Simulation summary

formula & case & method & remark & result \\
\hline
gaseous TeHMe & name: hydrido(methyl)tellurium & binary-encounter-Bethe (BEB) theory on G0W0 levels//ωB97X-D3(BJ) & this method missed its lab check & maximum total electron-impact ionization cross section 9.48 Å² \\
gaseous MnCp(CO)(OH2) & name: aqua(carbonyl)(cyclopentadienyl)manganese & binary-encounter-Bethe (BEB) theory on Hartree-Fock orbitals with an ωB97M-V threshold & not checked against measurements; a ground state's spin is unsure & maximum total electron-impact ionization cross section 19.0 Å²; electron ionization (EI) cross-section peak energy 81 eV \\
gaseous Hf(NMe2)3(O2CH) & name: tris(dimethylamido)(formato)hafnium & binary-encounter-Bethe (BEB) theory on Hartree-Fock orbitals with an ωB97M-V threshold & not checked against measurements & maximum total electron-impact ionization cross section 31.3 Å²; electron ionization (EI) cross-section peak energy 80 eV \\
gaseous AsHF2 & name: difluoroarsine & binary-encounter-Bethe (BEB) theory on Hartree-Fock orbitals with an ωB97M-V threshold & this method missed its lab check & maximum total electron-impact ionization cross section 5.24 Å² \\
gaseous Ru(iPrCp) & name: (isopropylcyclopentadienyl)ruthenium & binary-encounter-Bethe (BEB) theory on G0W0 levels//ωB97X-D3(BJ) & not checked against measurements & maximum total electron-impact ionization cross section 30.8 Å²; electron ionization (EI) cross-section peak energy 68 eV \\
gaseous RhHCl2 & name: dichlorohydridorhodium & binary-encounter-Bethe (BEB) theory on G0W0 levels//ωB97X-D3(BJ) & not checked against measurements; a ground state's spin is unsure & maximum total electron-impact ionization cross section 12.8 Å²; electron ionization (EI) cross-section peak energy 73 eV \\
gaseous SnOI & name: iodooxotin & binary-encounter-Bethe (BEB) theory on G0W0 levels//ωB97X-D3(BJ) & this method missed its lab check & maximum total electron-impact ionization cross section 11.1 Å² \\
gaseous V(OMe) & name: methoxovanadium & binary-encounter-Bethe (BEB) theory on G0W0 levels//ωB97X-D3(BJ) & not checked against measurements & maximum total electron-impact ionization cross section 10.1 Å²; electron ionization (EI) cross-section peak energy 76 eV \\